* clean (110)-oriented NiAl surface, O atom (in CO; bonded to C) of reacted Ni(CO)4 (split into C3NiO3 (on Al and Ni) and CO (on Ni)), coverage 1.08 per nm²: r2SCAN ΔSCF on r2SCAN+rVV10 geometries (remark: its lab check passed, but had no case like this; other products may be lower) core-level O 1s binding energy (from the Fermi level, calibrated to one measured line) 532.38 eV
* the gas-phase dissociative ionization e⁻ + TiO(OH) → Ti(OH) + O⁺ + 2 e⁻: B2GP-PLYP-D3(BJ)//ωB97X-D3(BJ) (remark: not checked against measurements; a ground state's spin is unsure) thermochemical threshold energy at 0 K 20.71 eV
* gas-phase dissociation Si(OEt)3⁺ → Si(OEt)2⁺ + OEt: ωB97M-V//ωB97X-D3(BJ) (remark: not checked against measurements; a structure keeps a stray imaginary mode) dissociation energy at 0 K 5.29 eV
* Li4RhH5 (I4/mmm), r2SCAN structure: LAK + Boltzmann transport with a constant mean free path (remark: not checked against measurements) transverse orbital magnetoresistance Δρ/ρ (averaged over three axes, with field times mean free path at 100 T nm) 0.41 %, transverse orbital magnetoresistance Δρ/ρ (averaged over three axes, with field times mean free path at 1000 T nm) 18 %, longitudinal orbital magnetoresistance Δρ/ρ (averaged over three axes, with field times mean free path at 100 T nm) 0.16 %, longitudinal orbital magnetoresistance Δρ/ρ (averaged over three axes, with field times mean free path at 1000 T nm) 4.8 %
* CaCu5-type LaCu5, (0001) top surface, current along [11-20], single crystal with fully diffuse surfaces: r2SCAN + a Boltzmann size-effect model (remark: not checked against measurements; its bulk resistivity comes from a calculation that missed its lab check; the phonons aren't converged) thin-film resistivity at 295 K (5 nm thick) 44.7 μΩ cm, thin-film resistivity at 295 K (10 nm thick) 39.3 μΩ cm, thin-film resistivity at 295 K (20 nm thick) 36.4 μΩ cm
* Ta2O5 (amorphous), reaction Ta-O + NH3 → Ta-NH2 + H-O of one molecule with one Ta-O bond, at one 2.04 Å bond picked for a low transition state, with the attacked Ta bonded to 6 O, and the leaving O to 2 Ta at an angle of 159° to the bond: PBE0-D3(BJ) on r2SCAN+rVV10 geometries (remark: a learned potential made the glass; the attacked bond doesn't fully break; a higher saddle may lie on the way) theoretical gap of the cell at Γ (at the transition state) 5.60 eV
* the CsCl-type IrAl(110) / 4 atomic planes of hcp Ru(0001) / CsCl-type IrAl(110) junction, listed from the bottom up, matched at 5:10:5 surface cells, strained by up to 3.2%, close-packed rows parallel: r2SCAN + Landauer transport (remark: this method missed its lab check on sharp joins of pure metals; an idealized interface) specific resistance 8.95 fΩ m², mean electron reflection probability 73.4 %, Landauer conductance per area 0.08195 ×10¹⁵ S/m²
* thermally activated (plasma-free) ALD of RuAl on RuAl(100) with Al termination, exposures in the order RuCl4, Al(CH3)2Cl, H2, doses: 10 Pa for 2 s then 100 Pa for 10 s then 100 Pa for 10 s, with 5 s purges: a mean-field microkinetic model on RPBE//rev-vdW-DF2 (worse than guessing on published processes) (remark: this model missed its lab check; growth from the precursor alone may be false; saturation is unsure, as dense layers rebuild the surface; growth, off the film's composition; the amount may depend on the film's assumed reach; the co-reactant alone keeps depositing its own metal) net Al growth per cycle (300 °C) 5.3 atoms/nm², net Ru growth per cycle (300 °C) 2.1 atoms/nm²
* the reaction Rh(acac)(cod)* → Rh(cod)* + acac* on Rh(111) precovered with 5.1 H per nm², 1.57 nm² cell, acac: acetylacetonate, cod: 1,5-cyclooctadiene: harmonic transition-state theory on RPBE//rev-vdW-DF2 (remark: DFT didn't follow the whole path; an earlier saddle may be higher; may be too fast, as any rise to the separated fragments isn't counted) log10 of the reaction probability per collision from the gas (300 °C, if the layer doesn't block it) -14.2
* a-In-Zn-O (cation ratio In:Zn = 2:1), In atom (bonded to 6 O at 2.11 to 2.40 Å), defect-free, quenched sample 2: LAK on r2SCAN geometries (remark: such values missed their lab check, which had only other elements; a learned potential made the glass) quadrupole coupling C_Q of ¹¹⁵In -183 MHz
* gas-phase dissociative electron attachment e⁻ + ZrCpF3 → ZrF3⁻ + Cp: r2SCAN-D4//ωB97X-D3(BJ) (remark: not checked against measurements) thermochemical threshold energy at 0 K 3.19 eV
* amorphous InGaZnO4 of low density (5.53 g/cm³), Zn atom (bonded to 4 O at 1.92 to 2.04 Å), defect-free, quenched sample 7: HSE06 on r2SCAN geometries (remark: such values missed their lab check; a learned potential made the glass) quadrupole coupling C_Q of ⁶⁷Zn -9.0 MHz